First-principles data

With HSE06 ΔSCF on r²SCAN geometries, we obtain for a germanium atom occupying a magnesium lattice site in rock-salt magnesium monoxide (charge 0, atom: Mg with 6 O at 2.01 to 2.11 Å, 4.3 Å from the defect) (remark: such values missed their lab check, which had only other elements; the frozen core may make Mg's shifts 10 to 20% too large) a Mg 2p core-level binding energy shift from the defect-free crystal of -0.24 eV.